Simulation summary

## M-phase (P21/c) ZrO2 (111) film with 5 layers of metal ions and vacuum on both sides, H2O coverage of 4 per 49 Å² on each side
PBEsol on r²SCAN+rVV10 geometries results
remark: the same calculation in r2SCAN+rVV10 missed its lab check
γ_surf (mean of both faces, relative to the crystal and free H2O at 0 K): -0.23 J/m²
E_ads per H2O on the clean slab (negative if exothermic): -1.166 eV

## M-phase (P21/c) Hf0.5Zr0.5O2 (100) film with 8 layers of metal ions and vacuum on both sides, Hf planes alternating with Zr planes, no capping or adsorbates
PBEsol on r²SCAN+rVV10 geometries results
remark: not checked against measurements
γ_surf (mean of both faces): 1.70 J/m²
energy with respect to the bulk monoclinic (P21/c) phase: 363.1 meV per cation
absolute electrostatic potential energy difference between the vacuum regions on either side of the slab: 0.00 eV